Simulation summary

tetragonal MgRh2In (P4/mmm) | PET-OMat-S (machine-learned potential) | elastic constant C44 83.63 GPa | Poisson's ratio (Hill average) 0.281 | longitudinal speed of sound in a polycrystal 5.047 km/s | transverse speed of sound in a polycrystal 2.785 km/s | elastic Debye temperature 366.2 K
rhombohedral CdZn4S2Te3 (R3m), ε_biax = -1.6% in the (10-10) plane | PBEsol (remark: without LO-TO splitting) | top optical phonon 327 cm-1
orthorhombic Ga2Sb4N3As3 (Pmm2), same cell size and shape as Ga2Al4N3As3 | revTPSS | density of states within about 0.4 eV of the Fermi level 0.339 states/eV per atom
tetragonal Sr2CoO2Cl2 (I4/mmm) | PBEsol+DMFT | largest lasting moment of a d shell in the paramagnet 2.855 μB | largest instantaneous moment of a d shell 2.885 μB
trigonal LaAuZnAs2 (P3m1) | AM05 | energy of formation -0.6 eV/atom
Cs2Sr2PBi (P4mm) | HSE06 | theoretical band gap 1.5 eV
rhombohedral BaPdZnIn (R3m) | HSEsol | theoretical band gap 0.0 eV
trigonal Mg2SiO4 (P-3m1), uniaxially strained by +3.6% along [11-20] | r2SCAN | lattice constant c 4.759 Å | density 3.144 g/cm³ | mean distance to the nearest neighbour 1.766 Å | shortest distance from O to its first shell of neighbours 1.616 Å | longest distance from O to its first shell of neighbours 1.657 Å | mean transverse strain -0.851 %; vs experiment: unstrained Mg2SiO4 (Pnma): density = 3.2 g/cm³ (theoretical density)
tetragonal Cr4Ru (I4/m), ε_biax = +1% in the (001) plane | WC | density of states within about 0.2 eV of the Fermi level 1.179 states/eV per atom
L12 Ag3Mg (Pm-3m) | PBEsol | lowest optical phonon at the zone centre (negative if imaginary) 107.2 cm⁻¹
tetragonal ZrGaAl2 (I4/mmm), under 10 GPa pressure | vdW-DF3-opt1 | volume 16 Å³/atom
tetragonal Be2SSe (I-42d), under 10 GPa pressure | PET-OMat-S (machine-learned potential) | mean lattice thermal conductivity at 300 K 80.82 W/(m K) | lattice thermal conductivity across the c axis at 300 K 80.98 W/(m K) | lattice thermal conductivity along the c axis at 300 K 80.48 W/(m K) | mean lattice thermal conductivity at 300 K with a single isotope of each element 106.8 W/(m K)
Y3Rh2In (P4/mmm) | PBEsol (remark: without LO-TO splitting) | top optical phonon 194 cm-1
tetragonal YCuS2 (P-42_1m) | HSE06 | bulk modulus 80 GPa
monoclinic CoNi3F4Br4 (Cm) | r2SCAN (remark: not the ground state) | largest spin moment on one atom 2.605 μB
monoclinic KNaIn2Br4 (P2/m) | r2SCAN | theoretical band gap 2.7 eV
Cu2Al3 (P-3m1) | r2SCAN | density of states within about 0.2 eV of the Fermi level 0.208 states/eV per atom | Drude plasma energy (mean over directions) 6.196 eV | Drude plasma energy (in the basal plane) 6.392 eV | Drude plasma energy (along c) 5.783 eV | resistivity times mean free path, ρλ (mean over directions) 13.95 10⁻¹⁶ Ω m² | resistivity times mean free path, ρλ (in the basal plane) 13.31 10⁻¹⁶ Ω m²
Ta3NbGa2B2 (Cm) | PBEsol | volume 15 Å³/atom
monoclinic Ti3WAl4 (C2) | MACE-MPA-0 (machine-learned potential) | volume 16 Å³/atom
tetragonal NaMg4Sb3 (P4/mmm), under 2 GPa pressure | HSE06 (remark: without LO-TO splitting) | top optical phonon 291 cm-1
trigonal Mg2Cd4S3Se3 (P3m1), ε_biax = -1% in the (0001) plane | r2SCAN0 | theoretical band gap 3.0 eV
ZnAlAsSe (R3m) | PBEsol on HSE06 bands + SOC (remark: doubtful) | electron mobility at 300 K (mean over directions) 1045 cm²/(V s) | electron mobility at 300 K (in the basal plane) 988.4 cm²/(V s) | electron mobility at 300 K (along c) 1157 cm²/(V s) | electron mobility at 300 K (in the strained plane, on average) 988.4 cm²/(V s) | electron mobility at 300 K (normal to the strained plane) 1157 cm²/(V s) | hole mobility at 300 K (mean over directions) 134.9 cm²/(V s)
D022 TiAl3 | rev-vdW-DF2 | energy of formation -0.4 eV/atom; vs experiment: formation enthalpy = -142.26 kJ/mol (298 K)
tetragonal RbAgMgCl4 (I4mm) | r2SCAN | hole mass (harmonic mean over directions) 2.675 m_e
tetragonal NaBiF4 (P4/mmm) | SCAN | theoretical smallest direct gap 5.221 eV
RuAlCl6 (R-3m), -2% uniaxial strain along [0001] | r2SCAN+rVV10 (remark: not the ground state; doubtful: the run may have ended in a false, metastable or unconverged electronic or spin state) | highest zone-centre vibration of the computed cell 493.4 cm⁻¹
tetragonal La4Ga2O (I4/mmm) | PBEsol | energy of formation -1.1 eV/atom
tetragonal FeMo5Ge2 (P-4m2) | PBEsol | spin polarisation near the Fermi level 6.75 % | shear modulus (Hill average) 105.8 GPa | Young's modulus (Hill average) 276.4 GPa | highest zone-centre vibration of the computed cell 289.2 cm⁻¹ | largest spin moment on one atom 1.558 μB | energy of mixing from Fe3Ge and Mo3Ge in the Pm-3n structure 88.77 meV/atom
rhombohedral Cd2Hg2Se3Te (R3m) | revTPSS (remark: doubtful: it includes the strain energy of another functional's geometry) | energy of formation -0.3 eV/atom
Ba4PBr5 (Immm) | r2SCAN0 | theoretical band gap 3.2 eV
Na2Ga2OSe3 (C2), +1% uniaxial strain along [010], other dimensions held | r2SCAN | theoretical smallest direct gap 2.503 eV
monoclinic Ba3SrGe2Se8 (Pm) | r2SCAN (remark: without LO-TO splitting) | top optical phonon 294 cm-1